Simulation summary

Within HSEsol, a (010) slab of CuInSSe (Cc) (11.9 Å thin film) is found to have an electron affinity of 4.32 eV.
Within DFT-PBE, the (10-10) surface of wurtzite SiGe (P63mc) (6.8 Å film, hydrogen-capped) is found to have an electron affinity of 3.51 eV.
A (110) slab of BiLiMg (F-43m) (9.2 Å thin film) was studied in DFT-PBEsol (remark: doubtful: the cells may differ in a second way, such as a distortion that only some of them made, so their differences needn't come from the stated change), where its electron affinity equals 3.35 eV.
The (010) surface of ZrO2 (Pnma) (4.0 Å film) was studied in hybrid DFT (HSE06), where its electron affinity equals 2.29 eV. Experimentally, ZrO2 (phase not stated) has an electron affinity of 2.5 eV.
A sheet of Ge2SSe (P2_1/m) (4L) was studied in DFT (LDA), where its electron affinity equals 3.90 eV.
A (110) slab of zinc-blende BSb (7.5 Å thin film) was studied in DFT-PBE, where its electron affinity equals 4.54 eV.
A (100) slab of AgKS4Sb2 (C2) (17.1 Å thin film) was studied in DFT-PBEsol, where its electron affinity equals 3.75 eV.
Within hybrid DFT (HSE06), the (100) surface of TiO2(B) (C2/m) (11.6 Å film) (remark: doubtful: the cell's symmetry or starting geometry may have kept it from a lower structure) is found to have an electron affinity of 3.86 eV. In experiments on TiO2 (phase not stated), the electron affinity is 4.1 eV.